First-principles data

1. amorphous HfO2 with 6.7×10¹⁴ OH/cm², reaction O-H* + HfCl4 → O-HfCl3* + HCl at a full inhibitor layer of hexanethiol (bound by HexSH + OH* → C6H13S* + H2O; 4.2 per nm²), 1.19 nm² supercell, gas pressure 10 Pa: transition-state theory on rev-vdW-DF2//r2SCAN+rVV10 (remark: not checked against measurements; from a constrained structure, not a true saddle; one patch of a glass that a learned potential made; the true top may be higher; with estimated vibrations) log10(k/s⁻¹) from the adsorbed state at 250 °C 3.0